Simulation summary

| Crystal | Method | Remark | Result |
|---|---|---|---|
| the gas-phase protolysis Ti(NH2)3I + NH3 → Ti(NH2)4 + HI | CCSD(T)//ωB97X-D3(BJ) | the same calculation in ωB97M-V missed its lab check on transition metals' reaction enthalpies | enthalpy of reaction at 298 K 95.6 kJ/mol |
| TiCl₄ + PH₃ → Ti(PH₂)Cl₃ + HCl (gas-phase protonolysis) | PW6B95-D3(BJ)//ωB97X-D3(BJ) | the same calculation in ωB97M-V missed its lab check on transition metals' reaction enthalpies | enthalpy of reaction at 298 K 114.5 kJ/mol |
| the gas-phase ligand exchange SnCl2 + SiH2Cl2 → SnHCl + SiHCl3 | CCSD(T)//ωB97X-D3(BJ) | not checked against measurements | enthalpy of reaction at 298 K 56.3 kJ/mol |
| HfCl₃F + HCl → HfCl₄ + HF (gas-phase protonolysis) | ωB97M-V//ωB97X-D3(BJ) | this method missed its lab check on transition metals' reaction enthalpies | enthalpy of reaction at 298 K 25.4 kJ/mol; ΔG of reaction at 100 °C and 1 bar 31.2 kJ/mol; ΔG of reaction at 200 °C and 1 bar 33.0 kJ/mol; ΔG of reaction at 300 °C and 1 bar 34.8 kJ/mol; ΔG of reaction at 400 °C and 1 bar 36.6 kJ/mol |
| vapor-phase conversion of ScH₂Cl and SiH₄ into ScH₃ and SiH₃Cl by exchange of ligands | r2SCAN-D4//ωB97X-D3(BJ) | not checked against measurements | enthalpy of reaction at 298 K 151.2 kJ/mol |
| insertion channel of the gas-phase SiCl₂ + RuCl₄ reaction leading to Ru(SiCl₃)Cl₃ | PBE0-D3(BJ)//ωB97X-D3(BJ) | the same calculation in ωB97M-V missed its lab check on transition metals' reaction enthalpies; a ground state's spin is unsure | enthalpy of reaction at 298 K -289.9 kJ/mol |
| gas-phase abstraction by OH from Sc(N(CH₃)₂)3, giving Sc(CH₃NCH₂)(N(CH₃)₂)2 + H₂O | r2SCAN-D4//ωB97X-D3(BJ) | the same calculation in ωB97M-V missed its lab check on transition metals' reaction enthalpies | enthalpy of reaction at 298 K -155.1 kJ/mol |
| the gas-phase abstraction Zn(CH3)2 + O → Zn(CH2)(CH3) + OH | PW6B95-D3(BJ)//ωB97X-D3(BJ) | - | enthalpy of reaction at 298 K -7.3 kJ/mol |
| gas-phase protolysis Pt(CH3)2CpF + HF → Pt(CH3)CpF2 + CH4 | CCSD(T)//ωB97X-D3(BJ) | the same calculation in ωB97M-V missed its lab check on transition metals' reaction enthalpies | enthalpy of reaction at 298 K 39.7 kJ/mol |
| Ti(CH₃O)Cl₃ + CH₃OH → Ti(CH₃O)₂Cl₂ + HCl (gas-phase protonolysis) | CCSD(T)//ωB97X-D3(BJ) | the same calculation in ωB97M-V missed its lab check on transition metals' reaction enthalpies | enthalpy of reaction at 298 K -2.1 kJ/mol |
| vapor-phase conversion of CuI and Al(C₂H₅)₃ into Cu(C₂H₅) and Al(C₂H₅)₂I by exchange of ligands | CCSD(T)//ωB97X-D3(BJ) | not checked against measurements | enthalpy of reaction at 298 K 12.0 kJ/mol |
| vapor-phase conversion of Ta(CH₃O)₂(CH₃)₃ and Al(CH₃)₃ into Ta(CH₃O)(CH₃)₄ and Al(CH₃O)(CH₃)₂ by exchange of ligands | PBE0-D3(BJ)//ωB97X-D3(BJ) | not checked against measurements | enthalpy of reaction at 298 K 61.9 kJ/mol |
| gas-phase protolysis MoH2Cp2 + CH3CH2OH → MoH(CH3CH2O)Cp2 + H2 | PBE0-D3(BJ)//ωB97X-D3(BJ) | the same calculation in ωB97M-V missed its lab check on transition metals' reaction enthalpies | enthalpy of reaction at 298 K 32.2 kJ/mol |
| the gas-phase oxidative addition RhCl(CO)2 + HF → RhHClF(CO)2 | r2SCAN-D4//ωB97X-D3(BJ) | the same calculation in ωB97M-V missed its lab check on transition metals' reaction enthalpies | enthalpy of reaction at 298 K 1.3 kJ/mol |
| reaction RuOF₄ + HN(CH₃)₂ → RuO(N(CH₃)₂)F₃ + HF in the gas phase | ωB97M-V//ωB97X-D3(BJ) | this method missed its lab check on transition metals' reaction enthalpies | enthalpy of reaction at 298 K -101.6 kJ/mol; ΔG of reaction at 100 °C and 1 bar -95.1 kJ/mol; ΔG of reaction at 200 °C and 1 bar -93.1 kJ/mol; ΔG of reaction at 300 °C and 1 bar -91.2 kJ/mol; ΔG of reaction at 400 °C and 1 bar -89.4 kJ/mol |
| vapor-phase conversion of RuH₂(O)F₂ and SiH₄ into RuH₃(O)F and SiH₃F by exchange of ligands | PW6B95-D3(BJ)//ωB97X-D3(BJ) | not checked against measurements; a species has a lower, rearranged form | enthalpy of reaction at 298 K -151.9 kJ/mol |